Calculated properties

Task: estimate the HSE06 result for CrCu3 [Pm-3m].
Answer: density of states N(E) averaged over approximately E$_F$ ± 0.4 eV 0.225 states/eV per atom and highest spin moment of any atom 3.991 μB

Q: What does r2SCAN give for rhombohedral Cd1 Pb1 Se2 [R$\bar{3}$m] (uniaxial strain ε = +2% along [0001])?
A: The energy relative to the unstrained structure is 1.781 meV atom⁻¹ and the uniaxial stress σ (positive in tension) is 1.187 GPa.